Calculated properties

| compound | symmetry | method | energy above the convex hull [meV atom⁻¹] | crystal binding energy relative to isolated atoms [eV per atom] | theoretical density [g/cm³] | experiment |
|---|---|---|---|---|---|---|
| K2Zr2O5 | #52 | r²SCAN | 13 | 6.10 | 4.10 | density = 4.08 g/cm³ (β, single crystal, X-ray density) |